Simulation summary

Crystal & Symmetry & Theory & Result \\
\hline
HfGeO4 & I41/a & perturbation theory (r2SCAN) & electronic permittivity, as AMSET was given it 4.3 \\
Bi$_3$SmS$_6$ & P2$_1$/m & r2SCAN+rVV10 & formation energy -0.94 eV per atom \\